DFT results

Rb2LiVS4(010) surface (space group Fddd), film thickness 9.8 Å; HISS; electron affinity 3.67 eV
CaIn2Ge2 (space group P-3m1); PET-OMat-S (machine-learned potential); bulk modulus 38 GPa